With r²SCAN, we obtain for the recoil ejection of H from the surface of monoclinic HfO₂(1̄11), initially bare, with 0.8 HBr per nm² added (PKA: H with 1 H–O bond to the surface, depth from topmost atom: 0.39 Å, direction: outward normal, cell: 1.31 nm², temperature: 0 K) (remark: not checked against measurements) a frozen-atom removal energy (to take neutral H far away with every atom frozen) of 5.19 eV.

With RPBE on r2SCAN geometries, we obtain for the recoil ejection of H from the surface of Si(110), with one H on each top Si atom, then modified (added HCl: 2.4 per nm²) (kick along the outward normal to the H atom, which has 1 H-Si bond to the surface and is outermost, 1.25 nm² cell at 0 K) (remark: the same calculation in r2SCAN missed its lab check on differences between elements' cohesive energies) a frozen-atom removal energy (to take neutral H far away with every atom frozen) of 3.56 eV.